First-principles data

formula	space group	system	theory	remark	result
orthorhombic As$_2$Ga$_5$In$_2$Sb$_5$	Imm2, #44	P incorporated on the As sublattice (P$_{\mathrm{As}}$), 1 out of 4	AM05	doubtful: it includes the strain energy of another functional's geometry	substitution energy 0.11 eV
Ti5ZnGa2	I4/mmm	(100) surface, 4.0 Å film	HSE06	-	near-Fermi-level density of states (DOS, window half-width ≈ 0.2 eV) 0.731 states/eV per atom